DFT results

## amorphous In-Ga-Zn oxide (In:Ga:Zn = 1:1:4), O atom (bonded to 3 In and 2 Zn; to 3 In and 1 Zn without the defect; 2.72 Å from the defect) at interstitial H (charge -1; as H on metal; nearest metals In at 1.8 Å, Ga at 2.4 Å, Zn at 2.6 Å, Zn at 2.7 Å and Ga at 3.3 Å)
LAK on r2SCAN geometries results
remark: such values missed their lab check; a learned potential made the glass; usually not the lowest form at this charge
¹⁷O C_Q: 1.66 MHz

## amorphous InGaZnO4 with a low mass density of 4.75 g cm⁻³, O atom (bonded to 3 Ga at 1.83 to 1.93 Å), defect-free, melt-quenched sample 3
r2SCAN with semicore states results
remark: such values missed their lab check; a learned potential made the glass
¹⁷O C_Q: 4.86 MHz

## amorphous 2:1:1 indium-gallium-zinc oxide, O atom (bonded to 3 In; 3.89 Å from the defect) at interstitial H (charge +1; as a hydroxyl; nearest metals Ga at 2.4 Å, In at 2.7 Å, In at 2.8 Å, Ga at 2.9 Å and Zn at 3.0 Å)
LAK on r2SCAN geometries results
remark: such values missed their lab check; a learned potential made the glass
¹⁷O C_Q: 4.36 MHz

## amorphous 2:2:1 indium-gallium-zinc oxide, O atom (bonded to 2 In and 1 Zn; 3.84 Å from the defect) at interstitial H (charge -1; as a hydroxyl; nearest metals Zn at 2.4 Å, Zn at 2.5 Å, In at 2.8 Å, In at 2.9 Å and In at 2.9 Å)
HSE06 on r2SCAN geometries results
remark: such values missed their lab check; a learned potential made the glass; metals trap two of the electrons, and in HSE06 such forms are almost never as stable as charge +1; includes a lasting rearrangement of the glass
¹⁷O C_Q: -3.93 MHz